Simulation summary

compound	case	method	remark	mixing energy relative to isostructural Sb2SeTe2 and Sb2STe2 sheets [meV/atom]
Sb4SeSTe4	atomically thin sheet	HSE06	doubtful: it includes the strain energy of another functional's geometry	-0.781